Simulation summary

HISS predicts that La2Ni3Sn in P-6m2 has a theoretical band gap of 0.0 eV.

SCAN predicts that Ba2TiSnO6 in Fm-3m (at 6 GPa) has a volume of 13 Å³/atom.

WC predicts that Heusler NbNi2Ga in Fm-3m has a volume of 13 Å³/atom.

SOGGA gives Sc2NbVO7 in Cm (remark: doubtful) a hole mass (harmonic mean over directions) of 2.070 m_e.

GW (G0W0@r²SCAN) predicts that KLaIn2I6 in R3 has a theoretical smallest direct gap of 4.234 eV.

r²SCAN+D3(BJ)-ATM gives Th2NAsO in P3m1 ((0001) plane strained biaxially by +1%) a volume of 20 Å³/atom.

N12 gives ordered Cd0.25Zn0.75Se0.5Te0.5 in R3m (remark: doubtful: the gap is so narrow that the bands may be crossed or inverted) a theoretical smallest direct gap of 0.104 eV.

DFT (PBEsol) predicts that Ag4SnSb in P4/mmm ((110) plane strained biaxially by +1.5%) (remark: doubtful) has an energy relative to the unstrained cell of 3.451 meV/atom.

RS-DDH gives TiSi3C4 in R3m (at 8 GPa) a theoretical smallest direct gap of 2.283 eV.

r²SCAN+rVV10 predicts that Ir3In in I4/mmm has a density of states within about 0.2 eV of the Fermi level of 0.527 states/eV per atom and a mean Fermi velocity of 2.904 10⁵ m/s.

r2SCAN meta-GGA gives BaTiMnBi2O in Pmmm (remark: doubtful) a density of states within about 0.2 eV of the Fermi level of 0.437 states/eV per atom, a spin polarisation near the Fermi level of 4.97 % and a largest spin moment on one atom of 3.836 μB.

SOGGA predicts that ordered Hf0.5Zr0.5N in I4_1/amd has a density of states within about 0.2 eV of the Fermi level of 0.293 states/eV per atom.